Calculated properties

Within DFT (PBEsol), AuGeTe<sub>4</sub> [C2/m, monoclinic] (biaxial ε<sub>∥</sub> = -2.4%, (010) plane) is found to have a maximum distance from Te to its first-shell neighbors of 3.222 angstrom and a perpendicular strain ε<sub>⊥</sub> along the (010) normal of 2.619 %.

ordered Hg<sub>0.75</sub>Zn<sub>0.25</sub>Te [Pm, monoclinic] (-3.6% [100] uniaxial strain) was studied in DFT (r2SCAN), where its maximum distance from Te to its first-shell neighbors equals 2.861 angstrom and its mean transverse strain ε<sub>trans</sub> equals 0.993 %.

Within r2SCAN+rVV10, Si<sub>2</sub>Te [Cmcm, orthorhombic] is found to have a maximum distance from Te to its first-shell neighbors of 2.527 angstrom.

Sc<sub>4</sub>SbTe<sub>4</sub> [C2/m, monoclinic] (-1% [001] uniaxial strain) was studied in DFT (r2SCAN), where its maximum distance from Te to its first-shell neighbors equals 2.969 angstrom and its mean transverse strain ε<sub>trans</sub> equals 0.254 %.

ordered GeS<sub>0.2</sub>Se<sub>0.2</sub>Te<sub>0.6</sub> [Cm, monoclinic] (biaxial ε<sub>∥</sub> = +1%, (001) plane) was studied in hybrid DFT (HSE06), where its maximum distance from Te to its first-shell neighbors equals 3.335 angstrom and its perpendicular strain ε<sub>⊥</sub> along the (001) normal equals -0.789 %.

Within DFT (PBEsol), Ba2Sr2Ti2Te7Se [P1] is found to have a maximum distance from Te to its first-shell neighbors of 2.597 angstrom.

Within DFT (r2SCAN), ordered SrSe<sub>0.8</sub>Te<sub>0.2</sub> [Immm, orthorhombic] is found to have a maximum distance from Te to its first-shell neighbors of 3.291 angstrom.

Within DFT (r2SCAN), ordered Cd<sub>0.25</sub>Mg<sub>0.75</sub>S<sub>0.5</sub>Te<sub>0.5</sub> [Pm, monoclinic] (biaxial ε<sub>∥</sub> = +0.75%, (001) plane) is found to have a maximum distance from Te to its first-shell neighbors of 2.808 angstrom and a perpendicular strain ε<sub>⊥</sub> along the (001) normal of -0.566 %.

Within DFT (r2SCAN), Li<sub>2</sub>CdSiSe<sub>2</sub>STe [Cm, monoclinic] (biaxial ε<sub>∥</sub> = +1.6%, (001) plane) is found to have a maximum distance from Te to its first-shell neighbors of 2.849 angstrom and a perpendicular strain ε<sub>⊥</sub> along the (001) normal of -1.991 %.

Within DFT (r2SCAN), BeZn3Se2Te2 [Pmm2] (at 1.5 GPa) is found to have a maximum distance from Te to its first-shell neighbors of 2.588 angstrom and a volumetric strain of -2.367 %.

WSeTe [C2/m, monoclinic] (biaxial ε<sub>∥</sub> = -3%, (100) plane) was studied in r2SCAN+D3(BJ), where its maximum distance from Te to its first-shell neighbors equals 2.803 angstrom and its perpendicular strain ε<sub>⊥</sub> along the (100) normal equals 2.738 %.

Within DFT (r2SCAN), ordered Sc<sub>2</sub>Se<sub>1.5</sub>S<sub>0.5</sub>Te [C2, monoclinic] (biaxial ε<sub>∥</sub> = +2%, (010) plane) is found to have a maximum distance from Te to its first-shell neighbors of 2.945 angstrom and a perpendicular strain ε<sub>⊥</sub> along the (010) normal of -1.490 %.

vulcanite CuTe (biaxial ε<sub>∥</sub> = +1.5%, (001) plane) was studied in r2SCAN+D3(BJ), where its maximum distance from Te to its first-shell neighbors equals 2.680 angstrom and its perpendicular strain ε<sub>⊥</sub> along the (001) normal equals -1.485 %.

PbGe<sub>2</sub>Te<sub>3</sub> [Cm, monoclinic] (biaxial ε<sub>∥</sub> = -2%, (001) plane) was studied in DFT (r2SCAN), where its maximum distance from Te to its first-shell neighbors equals 3.628 angstrom and its perpendicular strain ε<sub>⊥</sub> along the (001) normal equals 6.914 %.

HfTeSe [C2/m, monoclinic] (pressure: 2 GPa) was studied in r2SCAN+D3(BJ), where its maximum distance from Te to its first-shell neighbors equals 2.870 angstrom and its volumetric strain equals -5.931 %.

Within r2SCAN+D3(BJ), BiSbSTe<sub>2</sub> [Cm, monoclinic] (+2% [010] uniaxial strain) is found to have a maximum distance from Te to its first-shell neighbors of 3.194 angstrom and a mean transverse strain ε<sub>trans</sub> of -0.661 %.